{"formula": "Ta3NbO10", "sg": "Pm", "xc": "HSE06@PBE", "calculated electronic band gap [eV]": 4.0}
{"formula": "LaScTa2O8", "sg": "Cm", "case": "uniaxial strain ε = -1.5% along [001]", "xc": "DFT (PBE)", "calculated electronic band gap [eV]": 3.3}